DFT results

LaMg6Ag4 (P-6m2, #187) by DFT-r2SCAN → elastic constant C11 76.6 GPa, elastic constant C12 44.7 GPa, elastic constant C13 46.8 GPa, elastic constant C33 78.1 GPa, elastic constant C44 30.0 GPa
Sr2Pt2In3Sn (Cm, #8) by DFT-r2SCAN → density of states at the Fermi level 0.39 per eV per atom
Pd4AuHgAs (P4/mmm) by DFT-r2SCAN → real part of the dielectric constant at a wavelength of 633 nm -6.1, imaginary part of the dielectric function at 633 nm 21
CoSbO2Br (P21/m) by r2SCAN+U+rVV10 → first-neighbor distance r(Sb–O) 2.02 Å, first-neighbor distance r(Co–O) 2.09 Å, first-neighbor distance r(Co–Br) 2.55 Å
Li4NBr (R-3m, #166) by DFT-HSE06 → calculated minimum direct band gap 2.93 eV, bandgap calculated with spin–orbit coupling (SOC) 2.77 eV
Y3RuPt2 (Cmmm, #65) by DFT-r2SCAN → real part of the dielectric constant at a wavelength of 633 nm -5.2, imaginary part of the dielectric function at 633 nm 13
Sc3Bi2Te (Fddd, #70) by r2SCAN+rVV10 → formation enthalpy -1.0 eV/atom
ZrTi2H4 (Fd-3m) by DFT-r2SCAN → average volume per atom 10 Å^3/atom
Sr3PtGa3Ge2 (P-62m, #189) by DFT-r2SCAN → average volume per atom 23 Å^3/atom
Cs2Li4SbAs (Pmm2) by r2SCAN+rVV10 → Li–Li nearest-neighbor distance 2.56 Å, first-neighbor distance r(Li–As) 2.60 Å, first-neighbor distance r(Li–Sb) 2.76 Å, first-neighbor distance r(Cs–Li) 3.54 Å
Fr2TiF5 (Pmmm) by r2SCAN+U → absolute local spin moment on Ti including SOC 0.71 μ_B
TiNb2In (P4/mmm, #123) by DFT-r2SCAN → Nb–Nb nearest-neighbor distance 2.83 Å, first-neighbor distance r(Ti–In) 2.83 Å
SrCrF4 (I4/mcm, #140) by r2SCAN+U → depth of the other spin channel's band edge below the valence band maximum 3.94 eV, conduction band edge splitting ΔEc between spin channels 0.05 eV
MgAg4In (C2/m, #12) by DFT-r2SCAN → elastic constant C46 -9.7 GPa
Pd6GaAl2 (P42/mnm, #136) by DFT-r2SCAN → Pd 4d partial density of states at the Fermi level per eV per Pd atom 0.23, Ga 4s partial density of states at the Fermi level per eV per Ga atom 0.061, Ga 4p partial density of states at the Fermi level per eV per Ga atom 0.32, Al 3p partial density of states at the Fermi level per eV per Al atom 0.33
HfCr5P3 (P21/m) by DFT-r2SCAN → density of states at the Fermi level 0.60 per eV per atom
Gd2ReO5 (P4/n) by DFT-r2SCAN → occupation n_5d per Gd atom 1.1, mean energy of the filled gadolinium 5d states measured from the valence band edge -3.90 eV, occupation n_4f per Gd atom 7.1, mean energy of the filled gadolinium 4f states measured from the valence band edge -3.55 eV, occupation n_5d per Re atom 4.6, mean energy of the filled rhenium 5d states measured from the valence band edge -4.59 eV
TlLa2NiO6 (P21/c) by r2SCAN+U → DOS effective mass md* of the conduction band 3.0 m0, electron effective density of states (Nc) at 300 K 1.3e+20 cm^-3, ΔE to next CB (same spin) 0.00 eV, energy of the opposite-spin conduction band minimum above the CBM 1.15 eV, valence-band hole effective mass 1.2 m0, hole density-of-states effective mass 0.97 m0
LiCdAsS4 (I-4) by r2SCAN+rVV10 → DOS effective mass md* of the conduction band 1.3 m0, electron effective density of states (Nc) at 300 K 3.5e+19 cm^-3, energy of the next conduction band above the lowest one 1.69 eV, valence-band hole effective mass 1.2 m0, hole density-of-states effective mass 1.8 m0, 300 K effective density of valence-band states NV 6.1e+19 cm^-3
Ba2Ag6InAl (C2/m) by DFT-r2SCAN → Vzz at the Ba nucleus 4.94 ×10²¹ V/m², EFG asymmetry parameter η at the Ba site 0.47, magnitude of CQ(Ba) 28.2 MHz, highest zero-field quadrupole resonance frequency of the Ba nuclei 14.6 MHz, Vzz at the In nucleus 8.37 ×10²¹ V/m², EFG asymmetry parameter η at the In site 0.03
Hf5Co4Pt (P4/mmm, #123) by DFT-r2SCAN → absolute local spin moment on Hf including SOC 0.15 μ_B
Y2Ni4RhGe3 (P-4m2) by DFT-r2SCAN → occupation n_4d per Y atom 2.1, centroid of the occupied Y 4d PDOS (EF = 0) -2.75 eV, occupation n_3d per Ni atom 8.9, centroid of the occupied Ni 3d PDOS (EF = 0) -2.13 eV, occupation n_4d per Rh atom 8.4, centroid of the occupied Rh 4d PDOS (EF = 0) -2.67 eV
Mn2Rh3Ge (Cmmm, #65) by DFT-r2SCAN → μ0M 1.31 T, spin polarisation at the Fermi level 23 %
CsRb2GdF6 (C2/m, #12) by DFT-r2SCAN → depth of the other spin channel's band edge below the valence band maximum 0.76 eV, conduction band edge splitting ΔEc between spin channels 0.05 eV
C7H8ClNO2 (P21/c) by r2SCAN+rVV10 shifted to the HSE06 gap → long-wavelength index of refraction 1.76, clamped-ion dielectric permittivity ε(∞) 3.08, n(589 nm) 1.80, birefringence in the long-wavelength limit 0.218, birefringence Δn at 589 nm 0.244, Abbe's number 24
MgAg2Cd (Fm-3m, #225) by DFT-r2SCAN → real part of the dielectric constant at a wavelength of 633 nm -7.2, imaginary part of the dielectric function at 633 nm 4.1
FeSc7Cl12 (R-3, #148) by DFT-HSE06 → calculated Eg 0.5 eV
RhPtAu2 (P4mm) by DFT-r2SCAN → log-log slope of magnetic moment versus volume 1.83, bulk modulus B 190 GPa
ScZrRuRh (F-43m, #216) by DFT-r2SCAN → real part of the dielectric constant at a wavelength of 633 nm 0.15, imaginary part of the dielectric function at 633 nm 16
La6RhIr2Pd (R3, #146) by DFT-r2SCAN → elastic constant C15 1.6 GPa
C10H6O4 (P21/c, #14) by r2SCAN+rVV10 → ⟨V_Bader⟩(C) 9.4 Å^3, ⟨V_Bader⟩(H) 5.5 Å^3, ⟨V_Bader⟩(O) 15.9 Å^3
AuInTe2 (Pbcn) by r2SCAN+rVV10 → average volume per atom 32 Å^3/atom